DFT results

Q: What does transition-state theory on r2SCAN+rVV10 give for the reaction C7H8N* + H* → toluidine at a full inhibitor layer of p-toluidine (bound by toluidine + OH* → C7H8N* + H2O; 4.2 per nm²) on a-HfO2 with an OH site density of 6.7 sites/nm² (1.19 nm² supercell) (remark: this method missed its lab check on layers' densities and losses; one patch of a glass that a learned potential made)?
A: The log10(net TOF / s⁻¹) at 150 °C, without competing reactions is 1.5, the log10(net TOF / s⁻¹) at 250 °C, without competing reactions is 4.9, the log10(net TOF / s⁻¹) at 350 °C, without competing reactions is 7.1 and the log10(net TOF / s⁻¹) at 450 °C, without competing reactions is 8.6.